compound & space group & system & method & remark & mean defect-induced phonon scattering rate at 2 THz [ns⁻¹] & mean defect-induced phonon scattering rate at 3 THz [ns⁻¹] & mean defect-induced phonon scattering rate at 4 THz [ns⁻¹] & mean defect-induced phonon scattering rate at 6 THz [ns⁻¹] & mean defect-induced phonon scattering rate at 8 THz [ns⁻¹] & mean defect-induced phonon scattering rate at 12 THz [ns⁻¹] \\
\hline
3C-carborundum & F$\bar{4}$3m, No. 216 & Mn replacing C, 1 × 10²⁰ defects per cm³ in the +1 charge state, 2 unpaired spins each, manganese displaced to an interstitial-like position next to its vacated site, excluding scattering by free carriers & r2SCAN + T-matrix and Boltzmann transport & this method missed its lab check on dopants that give free carriers; the defect's scattering is probably a little low; leaves out scattering by the defect's spin or reorientation & 0.48 & 3.7 & 35 & 260 & 190 & 140 \\